Simulation summary

Formula & Symmetry & Case & Functional & Remark & Result \\
\hline
water-induced Si–Si bond scission in the SiH₂(SiH₃)-SiH₃ cluster model of silicon in aqueous solution & - & 2 further explicit waters, in pure water, direct path with no adduct & DLPNO-CCSD(T)/CBS//B3LYP-D4 plus ωB97M-V/SMD solvation & this method missed its lab check; the change with temperature is unreliable & log₁₀(k_TST/s⁻¹) per bond (pure H₂O, 80 °C) -13.3; log₁₀(k_TST/s⁻¹) per bond (pure H₂O, 160 °C) -10.0 \\
glassy GeS₂ & - & reaction Ge-S + H2 → Ge-H + H-S of one molecule with one Ge-S bond, at one 2.33 Å bond picked for a low transition state, with the attacked Ge bonded to 4 S, and the leaving S to 3 Ge at angles of 76° and 81° to the bond & transition-state theory on r2SCAN+rVV10 & not checked against measurements; a learned potential made the glass; a higher saddle may lie on the way; no tunnelling or back reaction & log₁₀ A (pre-exponential factor A in s⁻¹, with zero-point correction, 900 °C) 9.6 \\
the reaction Rh(EtCp)(chd)* + O* → Rh(chd)* + cyclo[C(CH2CH3)CH(O)CHCHCH]* on Rh(100) & - & chd: 1,3-cyclohexadiene & r2SCAN+rVV10//rev-vdW-DF2 & this method puts whole depositions too far uphill & reaction energy at infinite separation of the adsorbed species -2.31 eV \\
bulk YF3 & Pnma & etch reaction YF3(s) + 2 HI(g) → YFI2(g) + 2 HF(g) & rev-vdW-DF2//r2SCAN+rVV10 & only r2SCAN+rVV10 has a lab check's verdict & overall reaction energy per removed atom 4.43 eV \\
Si(111)-(2×2) with adatoms and rest atoms, originally bare, with an adsorbed HBr density of 3.9 nm⁻² & - & 1.53 nm² cell & HSE06//r2SCAN+rVV10 & a rebuilt layer, which a real surface needn't reach; r2SCAN+rVV10 missed its lab check on level shifts & ΔV_vac relative to the unmodified surface, referenced to the bulk-like potential in the slab interior 0.41 eV \\
rearranged form of amorphous Al2O3 with F, then modified (O replaced by 2 F: 0.9 per nm²) & - & recoil ejection of AlF2 from the surface, kick along the outward normal to the group AlF2 as a whole, which has 2 Al-O bonds to the surface and whose Al lies 1.32 Å below the highest atom, 1.11 nm² cell at 0 K & PBEsol on r2SCAN geometries & not checked against measurements; a learned potential made the glass & frozen-geometry removal energy E_rem of neutral AlF₂ 7.31 eV \\
gas-phase dissociative ionization e⁻ + Si(OMe)3(dmae) → Si(OMe)3 + dmae⁺ (rearranged) + 2 e⁻ & - & dmae: 2-dimethylaminoethoxo & B2GP-PLYP-D3(BJ)//ωB97X-D3(BJ) & not checked against measurements & thermodynamic threshold (T = 0 K) 9.95 eV \\
cubic indium monophosphide & F4̄3m, cubic & substitutional Pd on the In site, net spin 3 μB at charge 0 and 2 μB at charge -1 & HISS + one-dimensional multiphonon theory with HSE06 coupling & the spin is unsure; other routes probably dominate; such values missed their lab check badly, and real capture can be far faster & σ_p(T = 300 K) for direct multiphonon capture of a hole at a defect of charge -1 2.8e-20 cm² \\
solution-phase equilibrium C₂H₄NO₂⁻ + [Y(C₂H₄NO₂)(H₂O)₆]²⁺ ⇌ [Y(C₂H₄NO₂)₂(H₂O)₄]⁺ + 2 H₂O (solvent: water) & - & ligand, in any protonation state: glycinate & LC-ωPBE-D3(BJ)/SMD//B3LYP-D4 with no outer waters & the same calculation in ωB97M-V/SMD missed its lab check; the method's mean absolute error on like measurements is 10.4 log units & binding constant expressed as log10 K at 25 °C 11.0 \\
α-cristobalite SiO2(101) with 4.9 single silanols per nm² & - & band of the symmetric Si-C stretch of CH3 bonded to Si (mixed with the symmetric Si-O stretch of O bonded to two Si; one mode per cell) at the reacting site before the step O-SiMe3* + WF6 → O-WF5* + SiMe3F (earlier: SiMe3(NMe2) binds at O-H and loses NMe2 as HNMe2), 1.6 nm² cell & PBEsol & not checked against measurements; less sure, as it couples to atoms that were held; rough, from few k-points & IR band intensity per simulation cell (sum over both field directions parallel to the surface) 9.0 km/mol \\
Ti(0001) (clean surface) & - & surface Ti atom (bonded to H and 9 Ti; level with the adsorbate-free surface's top heavy atom; one of 2 alike) beside the adsorbed product of the step H2O → OH* + H* (H2O dissociates at a bond to H), coverage 0.84 per nm² & r2SCAN on r2SCAN+rVV10 geometries & the product may have lower forms & ground-state partial charge on Ti from Bader analysis 0.00 e; net Bader charge of the core-ionized titanium atom, core-hole charge included -0.56 e \\
In-Ga-O in the amorphous phase (In:Ga at. ratio 2:1) & - & In atom (neighbours O at 2.11, 2.15, 2.19, 2.19 and 2.26 Å; H at 1.88 Å; nearest metal Ga at 3.05 Å; 1.88 Å from the defect) at an O vacancy holding one H (charge -1; as H on metal; the missing O was bonded to 4 In; nearest metals In at 2.1 Å, In at 2.2 Å, In at 2.3 Å, In at 2.4 Å and Ga at 2.7 Å) & LAK ΔSCF on r2SCAN geometries & not checked against measurements; a learned potential made the glass; it may ionize in a larger cell; metals trap two of the electrons, and in HSE06 such forms are almost never as stable as charge +1; without the cell's charged background, about 0.2 eV higher per unit of positive charge & XPS chemical shift ΔE_b of the In 3d level relative to its mean in the defect-free film -0.33 eV \\
Mo(110) (clean) & - & band of the bend of CH bonded to two C and two Mo (mixed with the C-C stretch of CH bonded to two C and two Mo; the 6th highest in wavenumber of 7 such; 4 modes per cell) at the reacting site before the step C5H5* + H* → CpH (earlier: CpH dissociates at a bond to H), 1.1 nm² cell & r2SCAN+rVV10 & such values missed their lab check in r2SCAN+rVV10 & lowest harmonic frequency in the band 879 cm^-1; harmonic wavenumber of the highest mode in the band 933 cm^-1 \\
clean Si(001)-2×1 (4-dimer supercell) & - & neutral Ga atom on Si's site, 1.18 nm² cell & r2SCAN+rVV10 & includes a rearrangement of the surface & average Ga–host bond length for Ga in the second atomic layer 2.46 Å \\
hydroxylated monoclinic HfO2(-111), with 2.3 terminal OH, 2.3 bridging OH and 2.3 H2O per nm² & - & surface Hf atom (bonded to 6 O, and to O of the adsorbate; 1.9 Å below the adsorbate-free surface's top heavy atom) beside reacted acetylacetone (enol) (split into C5H7O2 (on Hf) and H (on O)), coverage 0.76 per nm² & r2SCAN+rVV10 & other products may be lower & smallest bonded Hf–O distance 2.00 Å; longest Hf–O bond length 2.37 Å; Hf–O bond length to the adsorbate 2.13 Å \\
a-InGaZnO (In:Ga:Zn = 4:1:1) & - & O atom (bonded to 1 In, 1 Ga and 1 Zn at 1.83 to 2.06 Å), defect-free, quenched sample 7 & r2SCAN with semicore states & such values missed their lab check; a learned potential made the glass & ¹⁷O QCC (C_Q) 5.22 MHz \\